According to r2SCAN on HSE06 geometries, interstitial H (H(i)) in monoclinic zirconium dioxide (charge 0, spin 1/2, about C1 symmetry, nucleus: Zr with 7 O at 2.05 to 2.30 Å, 5.71 Å from the atom with the most spin) (remark: not checked against measurements; this charge is never the stable one) has an e²qQ/h (⁹¹Zr) of -24.9 MHz.
At the DFT-HSE06 level, an oxygen–hafnium divacancy (V(O)–V(Hf)) in monoclinic HZO (HfZrO4) (space group Pc) (polar orthorhombic phase, Hf and Zr in alternate (001) planes, charge -1, spin 1/2, on the O site with 2 Hf and 1 Zr at a mean 2.11 Å, about C1 symmetry, nucleus: Zr with 7 O at 2.10 to 2.25 Å, 2.1 Å from the atom with the most spin) (remark: this charge is never the stable one) shows an e²qQ/h (⁹¹Zr) of -28.8 MHz, an EFG asymmetry (Vxx − Vyy)/Vzz of 0.24, a Voronoi spin population of the atom of -0.007 electrons, a s-orbital spin population in the atom's PAW sphere of -0.002 electrons and an integrated d spin density inside the atomic PAW sphere of -0.007 electrons.